DFT results

HSEsol predicts that a rutile TiO$_{2}$(001) slab (P4$_{2}$/mnm) (film thickness 5.9 Å) has a theoretical lowest direct band-gap energy E$_{dir}$ of 4.210 eV. As measured, bulk TiO2 (rutile, P42/mnm) has a smallest direct gap of 3.2 eV.

MACE-MPA-0 (machine-learned potential) gives ScVAl$_{2}$ (Pmmm) a modulus of rigidity (Hill average) of 51.32 GPa, a modulus of elasticity (Hill average) of 132.0 GPa, an isotropic Poisson ratio (VRH) of 0.286, a polycrystalline longitudinal elastic wave velocity v$_{l}$ of 6.771 km/s, a S-wave velocity of the polycrystalline material of 3.706 km/s and a Debye temperature from elastic constants of 481.8 K.